DFT-PBEsol gives the (10-10) facet of aluminum nitride (AlN) (5.4 Å thick layer) an E_vac − E_CBM of 3.2 eV. Experiment gives AlN (wurtzite, P63mc) an electron affinity of 1.9 eV (298 K).
DFT-PBE gives a 2D form of HfZr2SeS5 an E_vac − E_CBM of 5.2 eV.
DFT-PBEsol gives a 2D form of lead bromide iodide (PbIBr) an E_vac − E_CBM of 4.0 eV.
DFT-PBE predicts that the (110) surface of zinc-blende SiGe (F-43m) (3.9 Å film, hydrogen-capped) has an E_vac − E_CBM of 2.6 eV.
DFT (r2SCAN) predicts that the (11-20) facet of trigonal GaAlSb2 (P3m1, no. 156) (11.0 Å thick layer) has an E_vac − E_CBM of 3.9 eV.
DFT-PBE gives the (11-20) facet of rhombohedral Li4AgCuSb2 (R3m, no. 160) (6.9 Å thick layer) an E_vac − E_CBM of 3.6 eV.
HSE06@PBE predicts that the (001) surface of α-cristobalite SiO2 (P43212) (5.3 Å film) has an E_vac − E_CBM of 3.8 eV. Measurements on SiO2 (amorphous) find an electron affinity of 0.9 eV (298 K).
DFT-PBEsol predicts that the (010) facet of monoclinic MgZn3O4 (Cm, no. 8) (8.1 Å thick layer) has an E_vac − E_CBM of 4.2 eV.
DFT (LDA) gives a 2D form of 3R-molybdenum disulfide (R3m, no. 160) (1L) an E_vac − E_CBM of 4.4 eV. In the lab, MoS2 (P63/mmc) shows an electron affinity of 4 eV.
DFT (LDA) predicts that the (11-20) facet of trigonal K2PtC2 (P-3m1, no. 164) (10.2 Å thick layer) has an E_vac − E_CBM of 2.0 eV.
DFT-PBE gives the (11-20) facet of hexagonal-diamond germanium (P63/mmc, no. 194) (H-terminated 8.0 Å slab) an E_vac − E_CBM of 3.3 eV.
DFT-PBEsol predicts that the (100) facet of tetragonal Pb3STe2 (I4/mmm, no. 139) (8.9 Å thick layer) has an E_vac − E_CBM of 4.0 eV.